Calculated properties

Calculations on tetragonal AlRh₂Ti in I4/mmm, No. 139 with OFR2 yield a density of states within about 0.2 eV of the Fermi level of 0.328 states/eV per atom and a mean Fermi velocity of 5.352 10⁵ m/s.

With WC, we obtain for cubic Ba₄As in Pm3̄m, No. 221 a density of states within about 0.2 eV of the Fermi level of 1.298 states/eV per atom.